| crystal | system | method | remark | saddle-point energy relative to the neutral site and H₂ at infinite separation [eV] | final-state energy relative to the isolated neutral site and gas-phase H₂ [eV] |
|---|---|---|---|---|---|
| O vacancy near the amorphous HfO₂/amorphous SiO₂ interface (model 2) | 0.3 Å into the amorphous HfO2 from interface 1, total charge 0, reaction: the O vacancy + H2 → 2 H on its cations | DFT-HSE06 | one path at one site in one model; the H2 is bound to the site; may include a change elsewhere in the stack; not checked against measurements | 0.97 | -0.36 |